Calculated properties

MoTe2 [P-6m2] by HSE06 → computed max. energy gap near E$_{F}$ 1.328 eV, computed energy gap between occupied and unoccupied states 1.328 eV [experiment: MoTe2 (2H, P63/mmc): band gap 1.0 eV]
Na2LiRhH6 [P-3m1], Ca substituting for Na, 1 in 6 by HSE06 → computed max. energy gap near E$_{F}$ 3.717 eV, computed energy gap between occupied and unoccupied states 0.000 eV
YFBr2, Te substituting for Br in a sheet, 1 in 18 by HSE06 → computed max. energy gap near E$_{F}$ 1.988 eV, computed energy gap between occupied and unoccupied states 1.988 eV, M$_{tot}$ per cell 1 μB, largest on-site spin moment 0.669 μB
tetragonal zinc aluminum telluride [P-42m, No. 111], In$_\text{Al}$, substituted fraction x = 1/8 by r2SCAN+rVV10 → computed max. energy gap near E$_{F}$ 1.651 eV, computed energy gap between occupied and unoccupied states 1.651 eV